{"compound": "Zn2V3MnO8", "space_group": "No. 12", "method": "DFT (r2SCAN)", "near-Fermi-level density of states (DOS, window half-width ≈ 0.4 eV) [states/eV per atom]": 0.214, "spin polarisation near the Fermi level [%]": -14.36, "max. atomic spin moment m_s [Bohr magnetons]": 3.398}
{"compound": "TiNi6Ga", "space_group": "No. 123", "method": "hybrid DFT (HSE06)", "near-Fermi-level density of states (DOS, window half-width ≈ 0.4 eV) [states/eV per atom]": 0.505}
{"compound": "TaSiTe", "space_group": "No. 129", "system": "neutral missing silicon atom, 24-site supercell", "method": "r²SCAN+rVV10", "near-Fermi-level density of states (DOS, window half-width ≈ 0.4 eV) [states/eV per atom]": 0.485}
{"compound": "AlGe13C2", "space_group": "No. 8", "system": "mid pair", "method": "DFT (PBEsol)", "near-Fermi-level density of states (DOS, window half-width ≈ 0.4 eV) [states/eV per atom]": 0.171, "pairwise interaction energy ΔE_int (positive = repulsive) [eV]": -0.054}
{"compound": "MgY4Zn2Al", "space_group": "No. 166", "system": "lanthanum on the yttrium site (14-fold site), 1 out of 16", "method": "r²SCAN-L", "near-Fermi-level density of states (DOS, window half-width ≈ 0.4 eV) [states/eV per atom]": 0.829}
{"compound": "Ca3Mg2Ag", "space_group": "No. 123", "method": "optB88-vdW", "near-Fermi-level density of states (DOS, window half-width ≈ 0.4 eV) [states/eV per atom]": 0.768}
{"compound": "Ca3Ag2Ga", "space_group": "No. 123", "method": "DFT (r2SCAN)", "near-Fermi-level density of states (DOS, window half-width ≈ 0.4 eV) [states/eV per atom]": 0.553}
{"compound": "NiAg2Zn5", "space_group": "I4/mmm", "method": "hybrid DFT (HSE06)", "near-Fermi-level density of states (DOS, window half-width ≈ 0.4 eV) [states/eV per atom]": 0.218}
{"compound": "HfTi2VSi8", "space_group": "P1", "system": "neutral Ti vacancy (site 2 of 2), 36-atom cell", "method": "r²SCAN+SOC", "near-Fermi-level density of states (DOS, window half-width ≈ 0.4 eV) [states/eV per atom]": 0.309}
{"compound": "Nb2CP", "space_group": "P63/mmc", "method": "DFT (PBEsol)", "near-Fermi-level density of states (DOS, window half-width ≈ 0.4 eV) [states/eV per atom]": 0.342}
{"compound": "TiSiGe", "space_group": "No. 6", "method": "DFT (r2SCAN)", "remark": "doubtful: the average over energy may be far from the value at the Fermi level itself, and can even change the other way", "near-Fermi-level density of states (DOS, window half-width ≈ 0.4 eV) [states/eV per atom]": 0.295}
{"compound": "MoCo3Si2Ge2", "space_group": "No. 1", "method": "DFT (r2SCAN)", "near-Fermi-level density of states (DOS, window half-width ≈ 0.4 eV) [states/eV per atom]": 0.737, "E_mix (ref. MoCo3Si4 and MoCo3Ge4, both R3) [meV/atom]": 27.07}
{"compound": "Cs2KNiF6", "space_group": "No. 225", "system": "strontium on the cesium site, 1 out of 8", "method": "DFT (PBEsol)", "near-Fermi-level density of states (DOS, window half-width ≈ 0.4 eV) [states/eV per atom]": 0.376, "spin polarisation near the Fermi level [%]": -14.82, "total spin magnetic moment of the cell [Bohr magnetons]": 6.775, "max. atomic spin moment m_s [Bohr magnetons]": 1.884}
{"compound": "La3Pd (110) surface", "space_group": "No. 63", "system": "11.0 Å thin film", "method": "r²SCAN+SOC", "near-Fermi-level density of states (DOS, window half-width ≈ 0.4 eV) [states/eV per atom]": 1.236}
{"compound": "HfTiN", "space_group": "P3m1", "method": "r²SCAN-L", "near-Fermi-level density of states (DOS, window half-width ≈ 0.4 eV) [states/eV per atom]": 0.725}
{"compound": "LaIrAl6", "space_group": "No. 123", "system": "neutral missing iridium atom, 32-site supercell", "method": "DFT (r2SCAN)", "near-Fermi-level density of states (DOS, window half-width ≈ 0.4 eV) [states/eV per atom]": 0.300}
{"compound": "Hf2Si", "space_group": "No. 140", "system": "tungsten on the silicon site, 1 out of 8", "method": "SG4", "near-Fermi-level density of states (DOS, window half-width ≈ 0.4 eV) [states/eV per atom]": 0.660}
{"compound": "Ni2ZnAl2", "space_group": "P4/mbm", "method": "hybrid DFT (HSE06)", "near-Fermi-level density of states (DOS, window half-width ≈ 0.4 eV) [states/eV per atom]": 0.159, "Voigt–Reuss–Hill shear modulus [GPa]": 80.77, "E_VRH [GPa]": 203.3, "c11 [GPa]": 245.0, "c12 [GPa]": 86.80, "c13 [GPa]": 98.13}
{"compound": "IrAl2", "space_group": "P31m", "system": "Sn substituting for Al (13-fold site), 1 in 36", "method": "r²SCAN+D3(BJ)+SOC", "near-Fermi-level density of states (DOS, window half-width ≈ 0.4 eV) [states/eV per atom]": 0.227}
{"compound": "rock-salt HfN", "space_group": "Fm-3m", "system": "Ag substituting for Hf, 1 in 27", "method": "r²SCAN+SOC", "remark": "doubtful", "near-Fermi-level density of states (DOS, window half-width ≈ 0.4 eV) [states/eV per atom]": 0.255}
{"compound": "Ag2Zn8Ga", "space_group": "C2/m", "method": "optPBE-vdW", "near-Fermi-level density of states (DOS, window half-width ≈ 0.4 eV) [states/eV per atom]": 0.279}
{"compound": "RuNiGe4", "space_group": "No. 140", "system": "gallium on the germanium site, 12.5% Ga doping", "method": "DFT (LDA)", "near-Fermi-level density of states (DOS, window half-width ≈ 0.4 eV) [states/eV per atom]": 0.404}
{"compound": "Ta2W4CN5", "space_group": "No. 156", "system": "neutral missing carbon atom, 48-site supercell", "method": "optB88-vdW", "near-Fermi-level density of states (DOS, window half-width ≈ 0.4 eV) [states/eV per atom]": 0.338}
{"compound": "PtAu2Zn", "space_group": "No. 119", "system": "silver on the platinum site, 1 out of 8", "method": "HISS", "near-Fermi-level density of states (DOS, window half-width ≈ 0.4 eV) [states/eV per atom]": 0.197}
{"compound": "CaMg4Ag2", "space_group": "No. 136", "method": "optPBE-vdW", "near-Fermi-level density of states (DOS, window half-width ≈ 0.4 eV) [states/eV per atom]": 0.420}
{"compound": "TiNb6Ga", "space_group": "No. 38", "system": "manganese on the titanium site, 1 out of 4", "method": "r²SCAN+rVV10", "near-Fermi-level density of states (DOS, window half-width ≈ 0.4 eV) [states/eV per atom]": 0.967}
{"compound": "Sc2NbSi2", "space_group": "No. 127", "method": "HISS", "near-Fermi-level density of states (DOS, window half-width ≈ 0.4 eV) [states/eV per atom]": 0.490}
{"compound": "PtTe", "space_group": "No. 166", "method": "rev-vdW-DF2", "near-Fermi-level density of states (DOS, window half-width ≈ 0.4 eV) [states/eV per atom]": 0.484}
{"compound": "Ag2Sn", "space_group": "P-62m", "system": "Pb substituting for Ag (13-fold site), 1 in 18", "method": "DFT (r2SCAN)", "near-Fermi-level density of states (DOS, window half-width ≈ 0.4 eV) [states/eV per atom]": 0.309}
{"compound": "VO2(R)", "system": "silicon on the oxygen site, 1 out of 16", "method": "BEEF-vdW", "near-Fermi-level density of states (DOS, window half-width ≈ 0.4 eV) [states/eV per atom]": 0.443, "spin polarisation near the Fermi level [%]": 94.65, "total spin magnetic moment of the cell [Bohr magnetons]": 12, "max. atomic spin moment m_s [Bohr magnetons]": 1.754}
{"compound": "Rh5GaS8", "space_group": "No. 119", "system": "neutral interstitial oxygen atom, 28-site supercell", "method": "DFT (PBEsol)", "near-Fermi-level density of states (DOS, window half-width ≈ 0.4 eV) [states/eV per atom]": 0.480}
{"compound": "BaCuZnAl", "space_group": "No. 160", "method": "N12", "near-Fermi-level density of states (DOS, window half-width ≈ 0.4 eV) [states/eV per atom]": 0.531}